{"formula": "FrRbK2Br2Cl2", "sg": "P2/m", "xc": "M06-SX", "remark": "doubtful", "directional harmonic mean hole mass ⟨1/mh*⟩⁻¹ [m₀]": 1.536}
{"formula": "Ga4Al2P3Sb3", "sg": "P3m1", "case": "Sn_Ga (site 4 of 4), 1 of 12 replaced", "xc": "DFT (r2SCAN)", "unit cell dimension a [Å]": 4.142, "cell length c [Å]": 20.16, "average of the 4 shortest interatomic distances from the doping site [Å]": 2.710, "relative change in volume per atom [%]": 1.686}
{"formula": "YTaIr2Sb2", "sg": "Pmn21", "case": "(110) facet, 12.0 Å thin film", "xc": "SCAN+rVV10", "remark": "doubtful: it includes the strain energy of another functional's geometry", "E_surf [J m-2]": 2.19}
{"formula": "HfSn2Pt2S10", "sg": "P3m1", "case": "Al substituting for Sn (site 1 of 2), 1 in 6", "xc": "GAM", "calculated largest gap near EF [eV]": 0.589, "calculated HOMO-LUMO gap [eV]": 0.000}